Calculated properties

Within r²SCAN, CrZnSbTe (R3m) (remark: the magnetic order is undecided) is found to have a magnetic moment of 0.00 μB per atom. Within r²SCAN, CuNiO₂ (I4₁/amd, tetragonal) is found to have a largest atomic moment of 1.57 μB, a magnetisation of 0.00 T and a lead of parallel spins over the best other order of -85 meV per magnetic atom. HfSnF8 (C2/c) was studied in r2SCAN+rVV10, where its magnetic moment equals 0.00 μB per atom. MnThTe₃ (Cmcm, orthorhombic) was studied in r2SCAN+rVV10, where its density equals 7.54 g/cm³, its energy above competing phases equals -24 meV/atom and its cohesive energy equals 4.57 eV/atom. Experiment gives BiTeI (P3m1) an optical gap of 0.46 eV (light polarised E parallel to c, possibly direct transition). bismuth tellurium iodide (R3m, rhombohedral) was studied in HSE, where its computed band gap equals 1.72 eV. La₂AuIn (Fm3̄m, cubic) was studied in r²SCAN, where its magnetic moment equals 0.00 μB per atom. CrMnP (P6̄2m, hexagonal) was studied in r²SCAN, where its formation energy equals -0.49 eV per atom. Within r²SCAN, FeZn₃ (P6₃/mmc, hexagonal) is found to have a density of 7.93 g/cm³, an energy above competing phases of 52 meV/atom, a cohesive energy of 2.24 eV/atom and a states at Fermi level of 0.34 per eV per atom. La₆Al₂As₇ (R3̄, rhombohedral) was studied in GGA-PBE, where its density equals 5.62 g/cm³, its energy above competing phases equals 28 meV/atom, its cohesive energy equals 4.83 eV/atom and its states at Fermi level equals 0.22 per eV per atom. Within r²SCAN, Sm₂Pt₂Hg (P4/mbm, tetragonal) (element: H) (remark: 4f levels left out) is found to have a computed band gap once filled with H of 0.00 eV. Within r2SCAN+U, CoVF₉ (P1, triclinic) is found to have a volume of 12.6 Å³ per atom. LaPtH₅ (Pmc2₁, orthorhombic) was studied in r²SCAN, where its magnetic moment equals 0.00 μB per atom. Li₃Fe₃Te₂O₁₂ (P1, triclinic) was studied in r²SCAN, where its formation energy equals -1.60 eV per atom. Within r²SCAN, YAg₂ (P6/mmm, hexagonal) is found to have a density of 7.67 g/cm³, a cohesive energy of 3.54 eV/atom and a states at Fermi level of 0.65 per eV per atom. Within r2SCAN+U, Co2TeO6 (P-31m) is found to have a density of 5.44 g/cm³ and an energy above competing phases of 68 meV/atom. Sr₄Ni₃C₁₈ (P3̄m1, trigonal) was studied in r2SCAN+rVV10, where its volume equals 12.5 Å³ per atom.